Computed values

Q: What does DD-PBE0 on HSE06 geometries give for a Ta substitutional on Si in 4H-carborundum (P6₃mc, no. 186) (4H polytype, charge -1, spin 1, on the quasi-cubic site of Si, about C3v symmetry, nucleus: Ta with 5 C at 2.07 to 2.77 Å, part of the defect and with the most spin) (remark: transition-metal guests' couplings missed their lab check; much of the isotropic part may be the PAW potential's error; the PAW potential made test molecules' isotropic parts too large; the orbital term is left out, and may be large; the isotropic part lacks core polarization)?
A: The isotropic ¹⁸¹Ta hyperfine coupling a is -223 MHz.

Task: estimate the PBEsol on HSE06 geometries result for a Ta substitutional on Si in zinc-blende Si₀.₅Ge₀.₅ (an ordered alloy, charge 0, spin 1/2, about D2d symmetry, nucleus: Ta with 4 Ge at 2.53 Å, part of the defect and with the most spin) (remark: transition-metal guests' couplings missed their lab check; much of the isotropic part may be the PAW potential's error; the PAW potential made test molecules' isotropic parts too large; the orbital term is left out, and may be large; the isotropic part lacks core polarization).
Answer: isotropic ¹⁸¹Ta hyperfine coupling a -29.9 MHz